Simulation summary

Nb3WV2C6 (Pm), neutral vacant Nb site (site 3 of 3), 24-site supercell by DFT-PBEsol -> density of states within about 0.4 eV of the Fermi level 0.387 states/eV per atom
In (Im-3m), La substituting for In, 1 in 32 by DFT (r2SCAN) (remark: doubtful) -> substitution energy -2.19 eV
Mg8In3(100) (C2/m), 9.6 Å slab by mBEEF (remark: doubtful) -> density of states within about 0.2 eV of the Fermi level 0.551 states/eV per atom
TbAgTe2(001) (P-421m), 9.4 Å slab by PET-OMat-S (machine-learned potential) (remark: not the ground state) -> surface energy 0.22 J/m²
Hf2ZrS4Se2, neutral Zr vacancy in a sheet, 36-atom cell by hybrid DFT (HSE06) (remark: doubtful) -> electron affinity 6.66 eV
Ag2HfCl6, sheet by hybrid DFT (HSE06) -> ionization energy 7.92 eV
Ni2AlP(010) (P21/c), 8.2 Å slab by hybrid DFT (HSE06) -> work function 4.70 eV
Zr3Pt4As4 (I-42m) by DFT (r2SCAN) -> volume 20.8 Å³ per atom
ordered GaP0.8As0.2 (I-4m2) by DFT-PBEsol -> formation energy -0.38 eV per atom
Ti6VFe2Pt3N3 (C2/m) by MACE-MPA-0 (machine-learned potential) -> bulk modulus 202 GPa
Sr2CrNbO6 (C2/m), F substituting for O (5-fold site), 1 in 18 by DFT-PBEsol (remark: not the ground state) -> substitution energy 0.22 eV
AgIn (P6/mmm), neutral In vacancy (site 1 of 2), 36-atom cell by DFT (r2SCAN) -> density of states within about 0.4 eV of the Fermi level 0.328 states/eV per atom
Ti4Ir3 (P-1), neutral vacant Ir site (site 3 of 3), 28-atom cell, Ti-rich growth conditions by optB88-vdW (remark: doubtful: it includes the strain energy of another functional's geometry) -> formation energy 0.24 eV
gallium tantalate (C2/m) by CHGNet 0.3.0 (machine-learned potential) -> volume 13.0 Å³ per atom
lithium aluminum selenide (P-4m2) by AFQMC -> cohesive energy 3.878 eV/atom
Au2AgTe4 (C2/c), neutral interstitial N atom, 28-site supercell by DFT (r2SCAN) -> density of states within about 0.4 eV of the Fermi level 0.367 states/eV per atom
Ta3Mo, (001)-cut slab, t_film ≈ 11 Å, surface ∥ parent {332}_cubic, outermost Ta → Nb by HISS -> work function 3.88 eV
Rh5Al(010) (Cmmm), 11.4 Å slab by hybrid DFT (HSE06) -> calculated band gap 0.00 eV
ScMnCo2C (P2/m), Rh substituting for Co, 1 in 12 by DFT-PBEsol -> lattice constant a 3.833 Å, lattice constant b 3.780 Å, lattice constant c 3.815 Å, mean distance from the doped site to its 2 nearest neighbours 2.025 Å, change in volume per atom 1.450 %
La2SnSe5, (100)-cut slab, film thickness ~12 Å, plane indexed on the ordered lattice by rev-vdW-DF2 (remark: doubtful) -> work function 5.36 eV
AlW4 (I4/m) by DFT (r2SCAN) -> lattice constant a 7.014 Å, lattice constant c 3.181 Å, density 16.18 g/cm³, mean distance to the nearest neighbour 2.686 Å, mean distance from Al to its 14 nearest neighbours 2.917 Å
Y3Ag2Al (C2/m) by DFT-PBEsol -> volume 23.1 Å³ per atom
ordered In0.25Al0.75As0.25Sb0.75 (Pm), Te atom occupying a Sb lattice site (next to 2 Al and 2 In), sublattice concentration 1/12 by hybrid DFT (HSE06) -> calculated widest gap near the Fermi level 0.859 eV, calculated gap between filled and empty levels 0.000 eV
Sc4BiAsSe2 (P2/m), neutral As vacancy, 32-atom cell by HISS -> density of states within about 0.4 eV of the Fermi level 0.376 states/eV per atom